When CrCoSe2 in Pmm2 (at 600 K) is calculated with r2SCAN+rVV10, the median speed (heat carriers along the best direction) is 1.9 km/s and the median lifetime (heat carriers along the best direction) is 12 ps.

When p-type transport in WSr2O5 in C2/c is calculated with HSE06+SOC, the Seebeck coefficient at 900 K (doping 1e+18 per cm³) is 752 μV/K, the Seebeck coefficient at 900 K (doping 1e+19 per cm³) is 554 μV/K, the Seebeck coefficient at 900 K (doping 1e+20 per cm³) is 357 μV/K and the Seebeck coefficient at 900 K (doping 1e+21 per cm³) is 172 μV/K.